Simulation summary

Formula & System & Functional & Result \\
\hline
[GeF6]²⁻(aq) & geometry: octahedral, multiplicity: 1 & B3LYP-D4/C-PCM with no outer waters & ZPE correction 33.3 kJ mol⁻¹; harmonic ν_s(Ge–L) 571 1/cm; coordination number of Ge 6 \\
aqueous [TiOCl4]²⁻ & square pyramidal, singlet & B3LYP-D4/C-PCM with no outer waters & ZPE correction 19.1 kJ mol⁻¹; coordination number of Ti 5 \\